Calculations on KAcSn2Cl8 in P-1, triclinic with r²SCAN+rVV10 yield an average volume per atom of 32 Å^3/atom.
With r²SCAN+U, we obtain for calcium manganite (CaMnO3) in I4/mmm, tetragonal an average volume per atom of 10 Å^3/atom.